First-principles data

Calculations on a surface O atom (bonded to 2 Hf, and to Hf of the adsorbate; 0.1 Å above the adsorbate-free surface's top heavy atom) beside intact adsorbed HfCl4 on bare monoclinic HfO2(001) (coverage 0.95 per nm²) with HSE06 ΔSCF on r2SCAN+rVV10 geometries (remark: its lab check passed, but had no case like this; the surface is metastable, as it has a lower form; partly dissociated, with a bond stretched by over 18%; a bond of the surface opens) yield a binding energy Eb of the oxygen 1s level with respect to the vacuum level of the surface without adsorbates (calibrated to one measured line) of 535.58 eV and an O 1s core-level shift with respect to the substrate line of -0.46 eV.
Calculations on an O atom (bonded to 2 In and 2 Zn; 2.92 Å from the defect) at interstitial H (charge -1; as H on metal; nearest metals Zn at 1.8 Å, In at 1.9 Å, Zn at 2.3 Å, Zn at 2.9 Å and In at 3.5 Å) in a-InZnO (In:Zn = 2:1) with DFT-r2SCAN (remark: such values missed their lab check; a learned potential made the glass; usually not the lowest form at this charge) yield an electric quadrupole coupling constant C_Q of the O-17 nucleus of -0.71 MHz and an EFG asymmetry parameter η of 0.83.
Calculations on the reaction Sc(Me-amd)Cp2* → Sc(cyclo[CCHCHCHCH])(Me-amd)(Cp)* + H* on Al/Sc-terminated Al3Sc(111) precovered with 2.5 CH3CH(CH2)CH3 per nm² (2.03 nm² cell, Me-amd: N,N'-dimethylacetamidinate) with rev-vdW-DF2 (remark: this method missed its lab check on clean surfaces' barriers; any barrier to entering the layer is left out) yield an apparent activation energy relative to the gas-phase reactant of 0.01 eV.
Calculations on SiH3SiH2 adsorbed on Si-terminated Mo3Si(110) precovered with 17.7 F per nm² (1.35 nm² cell) with r2SCAN+rVV10//rev-vdW-DF2 (remark: the same calculation in rev-vdW-DF2 missed its lab check on clean surfaces; the surface itself rearranges; the layer rearranges into a higher form than its reference, and a lower one may exist; an adsorbed state may be short-lived; an adsorbate has partly split) yield a ΔΔE_ads vs. clean surface (positive = weaker binding) of 3.70 eV.
Calculations on a vanadium interstitial defect in zinc-blende Si0.5Ge0.5 (ordered alloy, +2 charge state, S = 3/2, approximately Td symmetry) with r2SCAN on HSE06 geometries yield a combined contribution of all germanium atoms to the net spin magnetisation of 0.56 electrons, a combined contribution of all silicon atoms to the net spin magnetisation of 0.12 electrons and a combined contribution of all vanadium atoms to the net spin magnetisation of 2.32 electrons.
Calculations on the removal of one surface atom as WO2Br2(g) on initially adsorbate-free monoclinic WO3(001) after uptake of 5.5 HBr per nm² (surface area of 1.08 nm² per cell) with r2SCAN+rVV10 (remark: not checked against measurements; an upper bound) yield a lowest removal energy found among the sites, with any ligands supplied by the surface of 4.52 eV.
With rev-vdW-DF2, we obtain for the transition state for diffusion of F into the Al-terminated γ-TiAl(110) surface (indices of the four-atom cell, the most weakly bound atom of an adsorbed layer of 10.2 F atoms/nm² (7 per cell), with the others left on the surface, between its most stable site up to 2.15 Å deep and that 2.15 to 5 Å deep) (remark: a whole plane shifted sideways, so it may depend on the slab's size) a maximum host-atom displacement induced by all F atoms in the cell of 1.73 angstrom and a substrate distortion energy E_dist per cell from all fluorine atoms combined of 4.21 eV.
Calculations on the reaction Ru(Me-amd)2(CO)2* + O* → Ru(Me-amd)(CO)2* + CH3NC(CH3)(O)NCH3* on Ru(10-15) precovered with 5.9 O per nm² (1.69 nm² cell, Me-amd: N,N'-dimethylacetamidinate) with optB88-vdW//rev-vdW-DF2 (remark: the same calculation in rev-vdW-DF2 missed its lab check on clean surfaces' barriers; the layer rearranges into a higher form than its reference, and a lower one may exist; the search may have missed a lower arrangement of the layer; the path's real top is probably higher; only an estimate, as no saddle converged; it binds differently on the clean surface; the clean surface's cell may differ in width; the clean surface's value is doubtful) yield a transition-state energy relative to that on the clean surface, both referenced to the gas phase of 1.29 eV.